{"formula": "Ba2PbF6", "sg": "Immm, #71", "case": "(100) facet, 4.3 Å thick film", "xc": "GGA-PBEsol", "surface energy γ [J m-2]": 0.3}
{"formula": "Y4InSnC2", "sg": "P-6m2, #187", "xc": "PET-OMAD-S (machine-learned potential)", "isotropic shear modulus μ (Hill approximation) [GPa]": 37.75, "aggregate Young's modulus Y (VRH) [GPa]": 96.10, "elastic stiffness constant C11 [GPa]": 124.8, "elastic stiffness constant C12 [GPa]": 57.92, "elastic stiffness constant C13 [GPa]": 33.15, "elastic stiffness constant C33 [GPa]": 137.0}
{"formula": "ZrPdIn2", "sg": "Cmcm", "case": "(001) surface, 13.9 Å film", "xc": "GGA-PBEsol", "near-Fermi-level density of states (DOS, window half-width ≈ 0.2 eV) [states/eV per atom]": 0.617}
{"formula": "ordered Ga0.625Al0.375Se0.5S0.5", "sg": "P3m1, #156", "case": "Al_Ga⁰ (site 2 of 5), pure-element reservoirs, 48-atom supercell", "xc": "r2SCAN+D3(BJ)", "formation enthalpy [eV]": -0.3}
{"formula": "ordered SnPtS0.5Se3.5", "sg": "Cm, #8", "xc": "DFT-LDA", "orientationally averaged effective hole mass (harmonic average) [mₑ]": 0.311}
{"formula": "MgO", "sg": "P63mc", "case": "(11-20) surface, 6.5 Å film", "xc": "r²SCAN", "conduction band minimum below the vacuum level [eV]": 2.2, "experiment": "MgO (Fm-3m): electron affinity = 1 eV"}
{"formula": "CoNi2Sn4", "sg": "C2/m, #12", "case": "(001) facet, 5.0 Å thick film", "xc": "GGA-PBEsol", "remark": "doubtful", "near-Fermi-level density of states (DOS, window half-width ≈ 0.2 eV) [states/eV per atom]": 0.727}
{"formula": "Co4NiPtAl6", "sg": "C2/m", "xc": "GGA-PBEsol", "net magnetization [μB per atom]": 0.2}